Calculated properties

1. w-aluminum nitride, Ga<sub>Al</sub>–H<sub>i</sub> complex, charge +1, Cs symmetry, local vibrational mode: the only one, mainly a stretch of N-H: r2SCAN (remark: the structure may be metastable in r2SCAN) anharmonic fundamental wavenumber (along this mode alone) 3468 cm-1, anharmonic first-overtone wavenumber 6831 cm-1, anharmonic fundamental wavenumber (with D in place of H) 2545 cm-1, anharmonic H/D wavenumber ratio 1.363, anharmonic change of the wavenumber (from the harmonic one) -3.2 %
2. HZO [Pc], C<sub>O</sub>–H<sub>i</sub> complex, polar orthorhombic phase, Hf and Zr in alternate (001) planes, charge -1, at a 4-fold site of O, C1 symmetry, local vibrational mode: the highest of 3, mainly a stretch of C-H: r2SCAN anharmonic fundamental wavenumber (along this mode alone) 2820 cm-1, anharmonic first-overtone wavenumber 5486 cm-1, anharmonic fundamental wavenumber (with D in place of H) 2103 cm-1, anharmonic H/D wavenumber ratio 1.341, anharmonic change of the wavenumber (from the harmonic one) -5.1 %
3. alpha-beryllium oxide, B<sub>Be</sub>–H<sub>i</sub> complex, charge -2, C1 symmetry, local vibrational mode: the highest of 3, mainly a stretch of B-H: r2SCAN anharmonic fundamental wavenumber (along this mode alone) 2944 cm-1, anharmonic first-overtone wavenumber 5814 cm-1, anharmonic fundamental wavenumber (with D in place of H) 2178 cm-1, anharmonic H/D wavenumber ratio 1.352, anharmonic change of the wavenumber (from the harmonic one) -2.4 %
4. InGaZnO4 [P2/m], interstitial H, Ga and Zn ordered in rows, charge +1, C1 but nearly Cs symmetry, local vibrational mode: the highest of 3, mainly a stretch of O-H: r2SCAN anharmonic fundamental wavenumber (along this mode alone) 3488 cm-1, anharmonic first-overtone wavenumber 6807 cm-1, anharmonic fundamental wavenumber (with D in place of H) 2566 cm-1, anharmonic H/D wavenumber ratio 1.359, anharmonic change of the wavenumber (from the harmonic one) -4.5 %
5. diamond cubic silicon [Fd-3m], V<sub>Si</sub>–H<sub>i</sub> complex, charge +1, C3v symmetry, local vibrational mode: the highest of 2, mainly a stretch of Si-H: r2SCAN anharmonic fundamental wavenumber (along this mode alone) 2111 cm-1, anharmonic first-overtone wavenumber 4133 cm-1, anharmonic fundamental wavenumber (with D in place of H) 1535 cm-1, anharmonic H/D wavenumber ratio 1.376, anharmonic change of the wavenumber (from the harmonic one) -3.9 %
6. zinc-blende GaAs [F-43m], C on As's site next to interstitial H, charge 0, C3v symmetry, local vibrational mode: the highest of 4, mainly a stretch of C-H: r2SCAN anharmonic fundamental wavenumber (along this mode alone) 2636 cm-1, anharmonic first-overtone wavenumber 5114 cm-1, anharmonic fundamental wavenumber (with D in place of H) 1964 cm-1, anharmonic H/D wavenumber ratio 1.342, anharmonic change of the wavenumber (from the harmonic one) -5.8 %
7. hafnon (hafnium silicate), H<sub>i</sub>–H<sub>i</sub> complex, charge 0, C2 symmetry, local vibrational mode: the highest of 2, mainly a stretch of H-H: r2SCAN anharmonic fundamental wavenumber (along this mode alone) 4228 cm-1, anharmonic first-overtone wavenumber 8223 cm-1, anharmonic fundamental wavenumber (with D in place of both H) 3039 cm-1, anharmonic H/D wavenumber ratio 1.391, anharmonic change of the wavenumber (from the harmonic one) -5.2 %
8. h-boron nitride [P6<sub>3</sub>/mmc], N<sub>B</sub>–H<sub>i</sub> complex, at the measured lattice, charge +1, C3v symmetry, local vibrational mode: the only one, mainly a stretch of N-H: r2SCAN (remark: the neighbours' giving way would lower it by roughly 3%) anharmonic fundamental wavenumber (along this mode alone) 2635 cm-1, anharmonic first-overtone wavenumber 4968 cm-1, anharmonic fundamental wavenumber (with D in place of H) 2001 cm-1, anharmonic H/D wavenumber ratio 1.317, anharmonic change of the wavenumber (from the harmonic one) -9.3 %
9. monoclinic gallium oxide, C<sub>O</sub>–H<sub>i</sub> complex, charge -1, at a 3-fold site of O, Cs symmetry, local vibrational mode: the highest of 4, mainly a stretch of C-H: r2SCAN anharmonic fundamental wavenumber (along this mode alone) 3057 cm-1, anharmonic first-overtone wavenumber 5997 cm-1, anharmonic fundamental wavenumber (with D in place of H) 2262 cm-1, anharmonic H/D wavenumber ratio 1.352, anharmonic change of the wavenumber (from the harmonic one) -3.7 %